Calculated properties

tetragonal TiSiS in P4/nmm, (001) facet, slab: large by BEEF-vdW, on RPBE's structures => E_ads of CO (BEEF-vdW) -0.27 eV
α-moly disilicide, (110) facet, slab: large by BEEF-vdW, on RPBE's structures => E_ads of CO (BEEF-vdW) -1.70 eV
tetragonal TiSiAs in P4/nmm, (001) facet, slab: large by BEEF-vdW, on RPBE's structures => E_ads of CO (BEEF-vdW) -0.48 eV
monoclinic ordered W0.3125Mo0.6875 in Pm, (110) facet by BEEF-vdW, on RPBE's structures => E_ads of CO (BEEF-vdW) -1.84 eV
monoclinic Ti6ON5 in C2/m, (131) facet by BEEF-vdW, on RPBE's structures => E_ads of CO (BEEF-vdW) -0.83 eV
orthorhombic molybdenum gallium aluminum boride (Mo16Ga5Al7B16) in Cmm2, (001) facet, slab: large by BEEF-vdW, on RPBE's structures => E_ads of CO (BEEF-vdW) -0.41 eV
rhombohedral zirconium tantalum aluminum carbide (ZrTa2Al2C2) in R-3m, (0001) facet, slab: large by BEEF-vdW, on RPBE's structures => E_ads of CO (BEEF-vdW) -1.55 eV
LiPdAl2 in Fm-3m, (110) surface by BEEF-vdW, on RPBE's structures => E_ads of CO (BEEF-vdW) -0.60 eV